{"formula": "Sr2Ca2Sb2Se", "sg": "No. 139", "case": "on the lattice of Sr2Ca2Sb2S", "xc": "HSE06", "mean distance to the nearest neighbour [Å]": 2.924, "mean distance from the Se site to its 4 nearest neighbours [Å]": 2.595}
{"formula": "AgYIn2I6", "sg": "No. 146", "case": "on the lattice of KYIn2I6", "xc": "HSE06", "mean distance to the nearest neighbour [Å]": 3.018, "mean distance from the Ag site to its 6 nearest neighbours [Å]": 3.795}
{"formula": "Ni3GeSi2", "sg": "No. 25", "case": "+6.75% shear strain between [001] and [100]", "xc": "r2SCAN", "mean distance to the nearest neighbour [Å]": 2.324, "shortest distance from Ni to its first shell of neighbours [Å]": 2.287, "longest distance from Ni to its first shell of neighbours [Å]": 2.792}
{"formula": "InAl5N6", "sg": "No. 156", "case": "-3% biaxial strain in the (0001) plane, other dimensions held", "xc": "r2SCAN", "mean distance to the nearest neighbour [Å]": 1.875, "shortest distance from In to its first shell of neighbours [Å]": 2.036, "longest distance from In to its first shell of neighbours [Å]": 2.155}
{"formula": "Mg3Cd2ZnSe6", "sg": "P3m1", "case": "on the lattice of Mg3Cd2ZnS6", "xc": "PBEsol", "mean distance to the nearest neighbour [Å]": 2.440, "mean distance from the Se site to its 4 nearest neighbours [Å]": 2.456}
{"formula": "CdI2-type hafnium ditelluride", "case": "-3.6% biaxial strain in the (0001) plane, other dimensions held", "xc": "r2SCAN+D3(BJ)", "mean distance to the nearest neighbour [Å]": 2.848, "shortest distance from Hf to its first shell of neighbours [Å]": 2.848, "longest distance from Hf to its first shell of neighbours [Å]": 2.848}
{"formula": "WCr10", "sg": "C2/m", "case": "+1% biaxial strain in the (010) plane, other dimensions held", "xc": "r2SCAN", "mean distance to the nearest neighbour [Å]": 2.469, "shortest distance from W to its first shell of neighbours [Å]": 2.543, "longest distance from W to its first shell of neighbours [Å]": 2.944}
{"formula": "SrCaPd2Sn4Si2", "sg": "No. 5", "case": "on the lattice of SrCaPd2Ga4Si2", "xc": "r2SCAN", "mean distance to the nearest neighbour [Å]": 2.562, "mean distance from the Sn site to its first shell of neighbours [Å]": 2.606}
{"formula": "ordered GaTe0.5S0.5", "sg": "No. 160", "case": "-3% uniaxial strain along [1-100], other dimensions held", "xc": "HSE06+D3", "mean distance to the nearest neighbour [Å]": 2.441, "shortest distance from Ga to its first shell of neighbours [Å]": 2.376, "longest distance from Ga to its first shell of neighbours [Å]": 2.591}
{"formula": "HfNb3O8", "sg": "No. 166", "case": "+2% biaxial strain in the (0001) plane, other dimensions held", "xc": "r2SCAN", "mean distance to the nearest neighbour [Å]": 2.138, "shortest distance from Hf to its first shell of neighbours [Å]": 2.182, "longest distance from Hf to its first shell of neighbours [Å]": 2.231}
{"formula": "MgSn5Se6", "sg": "No. 12", "case": "+1.8% shear strain between [100] and [010]", "xc": "HSE06", "mean distance to the nearest neighbour [Å]": 2.840, "shortest distance from Se to its first shell of neighbours [Å]": 2.757, "longest distance from Se to its first shell of neighbours [Å]": 3.272}
{"formula": "TaMnSe5", "sg": "No. 11", "case": "+1.5% uniaxial strain along [010], other dimensions held", "xc": "rVV10", "remark": "not the ground state", "mean distance to the nearest neighbour [Å]": 2.553, "shortest distance from Se to its first shell of neighbours [Å]": 2.487, "longest distance from Se to its first shell of neighbours [Å]": 2.809}